DFT results

MEAM (force field) predicts that Mn₅Fe₃ (I4/mmm) has a bulk modulus of 150 GPa.

When InAs (cubic, F-43m) is measured, the bulk modulus is 58 GPa. DFT-PBE predicts that wurtzite InAs has a bulk modulus of 48 GPa.

RPBE gives SnZrO3 (Pm-3m) a bulk modulus of 147 GPa.

PET-OMat-S (machine-learned potential) predicts that Ti₆VC₂N₅ (R3m) has a bulk modulus of 265 GPa.

MACE-MPA-0 (machine-learned potential) predicts that Ag₂Ni₃ (R-3m) has a bulk modulus of 135 GPa.

PET-OMat-S (machine-learned potential) gives Cd₃Mg₃S₅Se (P3m1) a bulk modulus of 52 GPa.

SevenNet-l3i5 (machine-learned potential) predicts that MoRuSi (F-43m) has a bulk modulus of 205 GPa.

r²SCAN+D3(BJ) predicts that YSc₂GaN₄ (I4/mmm) (on the lattice of YSc2InN4) has a bulk modulus of 154 GPa.

MACE-MPA-0 (machine-learned potential) predicts that HfSiC2 (P63mc) (remark: doubtful: it relaxed to a cell whose proportions differ from the given one's by over 8%) has a bulk modulus of 154 GPa.

MACE-MPA-0 (machine-learned potential) predicts that RuCuAl₂ (Cmme) has a bulk modulus of 162 GPa.

SevenNet-0 (machine-learned potential) predicts that ordered Mg₀.₈Zn₀.₂O (R-3m) has a bulk modulus of 142 GPa.

MACE-MPA-0 (machine-learned potential) gives TiIr₂Al (P4/mmm) a bulk modulus of 261 GPa.

SevenNet-l3i5 (machine-learned potential) predicts that Ba₂ZrRuO₆ (P4/mmm) has a bulk modulus of 153 GPa.

PET-OMat-S (machine-learned potential) predicts that Al₃NP₂ (P3m1) (on the lattice of Ga3NP2) has a bulk modulus of 84 GPa.

In experiments on LiCl (Fm-3m), the bulk modulus is 29.68 GPa (NaCl structure, ultrasonic). SevenNet-0 (machine-learned potential) predicts that rock-salt LiCl (Fm-3m) has a bulk modulus of 42 GPa.

MACE-MPA-0 (machine-learned potential) predicts that TaNbN2 (P3m1) has a bulk modulus of 227 GPa.

PET-OMAD-S (machine-learned potential) gives ZrTiMo4N6 (P-3m1) a bulk modulus of 310 GPa.

DFT-r2SCAN gives SnHfO₄ (P-42₁m) a bulk modulus of 217 GPa.

DFT-PBE gives ordered Na₀.₅Li₀.₅Cl (P4/mmm) a bulk modulus of 27 GPa.

PET-OMAD-S (machine-learned potential) predicts that ordered CdS₀.₂₅Se₀.₂₅Te₀.₅ (R3m) has a bulk modulus of 46 GPa.

MACE-MPA-0 (machine-learned potential) gives CdInAlO₄ (Imma) a bulk modulus of 142 GPa.

MACE-MPA-0+D3(BJ) (machine-learned potential) gives ordered Hf₀.₂₅Zr₀.₂₅Ti₀.₅S₂ (Pm) a bulk modulus of 81 GPa.

MACE-MPA-0 (machine-learned potential) predicts that LiPO₂ (R-3m) has a bulk modulus of 76 GPa.

MACE-MPA-0 (machine-learned potential) predicts that CrNi₂B₃ (Amm2) has a bulk modulus of 237 GPa.